Cu<sub>13</sub>Ta<sub>6</sub>Nb<sub>6</sub>O<sub>36</sub> (C2/m), compare: mixture; PBEsol; GGA-PBEsol atomic volume: 13.72 A^3/atom; E<sub>f</sub> (PBEsol): -1.983 eV atom⁻¹; highest PBEsol on-site magnetic moment: 0.05 μB
LuY<sub>2</sub>PtC (Cmcm); r2SCAN (remark: the magnetic order is undecided); magnetic moment: 0.1 Bohr magnetons per atom
ReAl<sub>2</sub> (Immm); r2SCAN; mean atomic volume: 14 A^3/atom
Tl<sub>2</sub>Cd<sub>13</sub>Te<sub>16</sub> (P-4m2); HSE06; computed E<sub>gap</sub>: 1.1 eV
Ti<sub>16</sub>Ge<sub>8</sub>O<sub>47</sub>Te (P1), spin-paired calculation; HSE06; mean atomic volume: 20 A^3/atom
NaSc2Al7C7 (P-6m2); r2SCAN; computed E<sub>gap</sub>: 0.6 eV
CdZnBe<sub>2</sub>O<sub>4</sub> (Pc); r2SCAN; magnetic moment: 0.0 Bohr magnetons per atom
Mn2SnN3 (Cmc21); r2SCAN; mean atomic volume: 13 A^3/atom